compound, space group, case, method, remark, result
KMgSb, "P4/nmm, no. 129", -, PW91, doubtful, hole effective mass m_h* harmonically averaged over directions 0.525 mₑ
HfWO₅, "Pmc2₁, no. 26", lattice fixed to that of TiWO₅, DFT (PBEsol), doubtful, hole effective mass m_h* harmonically averaged over directions 4.199 mₑ
Cd₃Bi₂S₂Cl₈, "C2/m, no. 12", -, r2SCAN+rVV10, -, hole effective mass m_h* harmonically averaged over directions 1.768 mₑ
GaAl6P7, Cm, -2% biaxial strain in the (010) plane, DFT (r2SCAN), -, hole effective mass m_h* harmonically averaged over directions 0.377 mₑ; E(ε) − E(0) 9.951 meV per atom; mean in-plane stress σ_∥ (positive = tensile) -3.916 GPa
TaNb₂AsO₁₀, "P4̄, no. 81", lattice fixed to that of TaNb₂VO₁₀, DFT (PBEsol), doubtful, hole effective mass m_h* harmonically averaged over directions 2.721 mₑ
hexagonal lanthanum(III) oxide, "P3̄m1, no. 164", ε_biax = -0.8% in the (0001) plane, DFT (PBEsol), doubtful, hole effective mass m_h* harmonically averaged over directions 1.633 mₑ
CaMgS₂, "Fd3̄m, no. 227", -, DFT-LDA, -, hole effective mass m_h* harmonically averaged over directions 0.499 mₑ
ordered Ge₀.₇Si₀.₃, "R3m, no. 160", at 2 GPa, DFT-LDA, -, hole effective mass m_h* harmonically averaged over directions 0.128 mₑ
GaSc₃O₆, "R3, no. 146", ε_biax = -1% in the (0001) plane, rev-vdW-DF2, doubtful, hole effective mass m_h* harmonically averaged over directions 2.778 mₑ
ordered Sc₀.₅Al₀.₅N, "P4/mmm, no. 123", "(110) biaxial strain, ε_∥ = +1.6%, ε_⊥ = 0", DFT (r2SCAN), -, hole effective mass m_h* harmonically averaged over directions 0.329 mₑ; E(ε) − E(0) 7.980 meV per atom; mean in-plane stress σ_∥ (positive = tensile) 8.059 GPa
GeSi₅, "P3m1, no. 156", -2% axial strain in the [0001] direction, DFT-LDA, -, hole effective mass m_h* harmonically averaged over directions 0.211 mₑ
GeSi5N8, Pm, +3% biaxial strain in the (001) plane, DFT (PBEsol), -, hole effective mass m_h* harmonically averaged over directions 1.037 mₑ; E(ε) − E(0) 25.16 meV per atom; mean in-plane stress σ_∥ (positive = tensile) 12.18 GPa
ZnPtF₆, "R3̄, no. 148", -1% axial strain in the [112̄0] direction, DFT (PBEsol), doubtful, hole effective mass m_h* harmonically averaged over directions 3.177 mₑ
AuScCl4, C2/m, -, DFT-LDA, -, hole effective mass m_h* harmonically averaged over directions 1.685 mₑ
Ba₃TiO₅, "I4/mcm, no. 140", ε_biax = +0.5% in the (110) plane, vdW-DF2, doubtful, hole effective mass m_h* harmonically averaged over directions 1.375 mₑ
ordered Sn₀.₅Si₀.₅C, "P6̄m2, no. 187", -, DFT (r2SCAN), doubtful, hole effective mass m_h* harmonically averaged over directions 0.310 mₑ
GeSiN2O, Cm, -, DFT-LDA, doubtful, hole effective mass m_h* harmonically averaged over directions 2.748 mₑ
ScInN2, R-3m, -, revPBE, -, hole effective mass m_h* harmonically averaged over directions 0.425 mₑ
ordered PbZr₀.₅Ti₀.₅O₃, "P4/mmm, no. 123", -, PBE+U, doubtful, hole effective mass m_h* harmonically averaged over directions 1.661 mₑ
ordered AlAs₀.₇₅Sb₀.₂₅, "Cm, no. 8", -, DFT (PBE), -, hole effective mass m_h* harmonically averaged over directions 0.214 mₑ
ordered Mg₃P₀.₅As₁.₅, "R3̄m, no. 166", -, DFT (PBE), -, hole effective mass m_h* harmonically averaged over directions 0.461 mₑ
Sb₂SSeTe, "R3m, no. 160", ε_biax = +0.75% in the (0001) plane, DFT-LDA, -, hole effective mass m_h* harmonically averaged over directions 0.187 mₑ
ordered Ga₀.₂₅Al₀.₇₅P₀.₂₅As₀.₇₅, "Cm, no. 8", "+1.6% strain along the [010] axis, no transverse cell relaxation", WC, -, hole effective mass m_h* harmonically averaged over directions 0.216 mₑ; E(ε) − E(0) 2.406 meV per atom; uniaxial tensile stress (negative in compression) 2.158 GPa
ordered Sc₀.₅Ga₀.₅N, "P4̄m2, no. 115", +1.5% axial strain in the [100] direction, GLLB-SC, -, hole effective mass m_h* harmonically averaged over directions 1.590 mₑ